Formula  Symmetry  Theory  Result
Fe12SiO4(PO4)7  P1  r2SCAN+U  calculated electronic band gap 0.7 eV
Th$_5$N$_4$H$_8$  R-3m, #166  r²SCAN  magnetic moment per atom 0.0 μB per atom
Ti$_{33}$N$_{38}$  P4/mmm, #123  r²SCAN  calculated electronic band gap 0.0 eV
rubidium potassium indium oxide RbK2In3O6  P-3m1, #164  r²SCAN  calculated electronic band gap 2.8 eV